First-principles data

With DD-PBE0 on HSE06 geometries, we obtain for Mo on Zr's site in monoclinic ZrO2 [P21/c] (charge -1, spin 3/2, about C1 symmetry) a total spin population on the Mo atoms of 2.42 electrons, a total spin population on the O atoms of 0.49 electrons and a total spin population on the Zr atoms of 0.09 electrons.